First-principles data

compound & space group & case & functional & plasma frequency of the conduction electrons [eV] \\
\hline
potassium gold carbide (K$_{7}$AuC$_{58}$) & No. 10 & wavelength: 633, thickness: 10 & r²SCAN, from the optical spectrum & 2.82 \\
rubidium scandium selenide (RbSc$_{4}$Se$_{5}$) & No. 187 & - & r²SCAN+rVV10, from the optical spectrum & 2.41 \\
intermetallic Li$_{15}$Cu$_{8}$Sn$_{6}$ & No. 166 & - & r²SCAN, from the optical spectrum & 5.16 \\
PdRhO2 & R-3m & - & r²SCAN+rVV10, from the optical spectrum & 3.44 \\
Y2Cu2In & P4/mbm & - & r²SCAN, from the optical spectrum & 3.98 \\
calcium zinc germanide (Ca$_{2}$Zn$_{6}$Ge$_{3}$) & No. 189 & - & r²SCAN, from the optical spectrum & 3.09 \\
CaCuZnP2 & P3m1 & - & r²SCAN+rVV10, from the optical spectrum & 3.46 \\
lanthanum chloride (LaCl) & No. 194 & wavelength: 633, thickness: 10 & r²SCAN+rVV10, from the optical spectrum & 3.89 \\
platinum cadmium arsenide (Pt$_{5}$CdAs) & No. 123 & - & r²SCAN+rVV10, from the optical spectrum & 4.48 \\
TiTaO4 & Cmmm & - & r²SCAN+rVV10, from the optical spectrum & 3.06 \\
indium tantalum sulfide (InTa$_{2}$S$_{4}$) & No. 166 & wavelength: 633, thickness: 10 & r²SCAN+rVV10, from the optical spectrum & 3.42 \\
KTiO2 & R-3m & wavelength: 633, thickness: 10 & PBEsol, from the optical spectrum & 3.47 \\
niobium rhodium boride (NbRhB) & No. 62 & - & r²SCAN, from the optical spectrum & 4.13 \\
Lu2Au & Pnma & - & r²SCAN, from the optical spectrum & 2.27 \\
intermetallic SrCd$_{6}$Bi & No. 123 & wavelength: 633, thickness: 10 & PBE, from the optical spectrum & 5.93 \\
intermetallic Mg$_{2}$In & No. 139 & wavelength: 633, thickness: 10 & PBEsol, from the optical spectrum & 8.79 \\
magnesium aluminum silicide (Mg$_{2}$AlSi$_{3}$) & No. 123 & - & r²SCAN, from the optical spectrum & 10.03 \\
barium rhodium iridium boride (Ba$_{2}$Rh$_{3}$Ir$_{2}$B$_{4}$) & No. 69 & wavelength: 633, thickness: 10 & r²SCAN, from the optical spectrum & 3.00 \\
Sr$_{2}$PdSiC$_{6}$ & No. 160 & wavelength: 800, thickness: 10 & PBEsol, from the optical spectrum & 3.74 \\
intermetallic SrPtIn$_{4}$ & No. 63 & - & r²SCAN, from the optical spectrum & 4.80 \\
hafnium molybdenum silicide (HfMoSi) & No. 129 & - & r²SCAN, from the optical spectrum & 4.55 \\
intermetallic LiSn$_{2}$ & No. 141 & - & r²SCAN, from the optical spectrum & 6.13 \\
HfTaB4 & P6/mmm & - & r²SCAN+rVV10, from the optical spectrum & 7.46 \\
Mg2PtGa & Fm-3m & - & r²SCAN, from the optical spectrum & 8.40 \\
intermetallic YMg$_{2}$Ru$_{2}$ & No. 139 & wavelength: 633, thickness: 10 & PBEsol, from the optical spectrum & 4.40 \\
lutetium selenide (Lu$_{4}$Se$_{5}$) & No. 87 & - & r²SCAN, from the optical spectrum & 4.14 \\
NaPoI & No. 129 & wavelength: 633, thickness: 10 & PBE, from the optical spectrum & 5.04 \\
calcium zinc germanide (CaZnGe) & No. 187 & - & r²SCAN, from the optical spectrum & 2.20 \\
intermetallic SrPt$_{2}$Ga & No. 166 & wavelength: 800, thickness: 10 & PBEsol, from the optical spectrum & 5.42 \\
Sr3MgPt2 & P21/m & - & r²SCAN+rVV10, from the optical spectrum & 2.77 \\
yttrium carbide (YC) & No. 12 & - & r²SCAN+rVV10, from the optical spectrum & 2.97 \\
intermetallic SrMg$_{2}$In$_{2}$ & No. 139 & - & r²SCAN+rVV10, from the optical spectrum & 4.93 \\